{"compound": "Hg2SeTe", "space_group": "R3m, rhombohedral", "method": "PBE+D3", "lowest zone-center optical phonon frequency (negative if imaginary) [1/cm]": 13.68}
{"compound": "Ge2N4Sn", "space_group": "Imma, orthorhombic", "system": "(001) in-plane biaxial strain of -1%", "method": "LDA", "hole effective mass (harmonic mean over directions) [mₑ]": 0.745}
{"compound": "CoIr", "space_group": "R-3m, rhombohedral", "system": "(0001) in-plane biaxial strain of -0.5%", "method": "MACE-MPA-0 (machine-learned potential)", "volume per atom [Å3/atom]": 12.9}
{"compound": "Al4CuInS8", "space_group": "R3m, rhombohedral", "method": "PBE", "unit cell dimension a [Å]": 7.174, "lattice parameter c [Å]": 17.78, "theoretical density [g/cm3]": 3.411, "avg. NN distance rNN [Å]": 2.345, "minimum distance from Al to its nearest neighbors [Å]": 2.319, "longest Al–neighbour distance in the first coordination sphere [Å]": 2.561}
{"compound": "MoS6W2", "system": "sheet, ε = +4.8% along the shortest lattice translation, zero transverse strain", "method": "GFN1-xTB (tight binding)", "theoretical band-gap energy [eV]": 1.32}
{"compound": "fcc iridium", "method": "PBE", "bulk modulus [GPa]": 347, "observed": "bulk modulus = 355 GPa (fcc, 300 K)"}
{"compound": "Ge2Ni3PtSi2", "space_group": "Pm, monoclinic", "system": "uniaxial strain ε = -1.5% along [001]", "method": "PBE", "unit cell dimension a [Å]": 5.375, "unit-cell parameter b [Å]": 3.508, "lattice parameter c [Å]": 5.833, "theoretical density [g/cm3]": 8.644, "avg. NN distance rNN [Å]": 2.355, "minimum distance from Ni to its nearest neighbors [Å]": 2.321}
{"compound": "Cs4F12HgNi3", "space_group": "R-3m, rhombohedral", "method": "r²SCAN", "highest spin magnetic moment among all atomic sites [μB]": 1.734}
{"compound": "pyrochlore cadmium pyroantimonate", "method": "PBEsol", "remark": "doubtful", "unit cell dimension a [Å]": 10.33, "observed": "a = 10.18 Å (cubic, romeite type)"}
{"compound": "GeO3Zn2", "space_group": "P6_3mc, hexagonal", "method": "MACE-MPA-0 (machine-learned potential)", "lowest zone-center optical phonon frequency (negative if imaginary) [1/cm]": -30.25}
{"compound": "L12 GaNi3", "method": "PBE", "total magnetic moment per atom [Bohr magnetons per atom]": 0.18, "observed": "GaNi3 (Pm-3m): saturation moment per atom = 0.029 μB (doped with 0.1 at.% Fe; printed per Fe atom, magnetization)"}
{"compound": "Li3AgAuH5", "space_group": "Imm2", "method": "HSE06", "theoretical band-gap energy [eV]": 1.34}